Simulation summary

According to r²SCAN, S on Sb's site at the Sb core of the 90° Shockley partial in GaSb (F-43m) (Burgers vector 1/6⟨112⟩, line along ⟨110⟩, glide plane (111), core structure: glide set, with the double-period reconstruction, one defect per 17.3 Å of line) has a nearest-neighbor distance of S in bulk, q = +1 of 2.54 Å and a Löwdin atomic charge on S in the bulk (q = +1) of -0.11 e.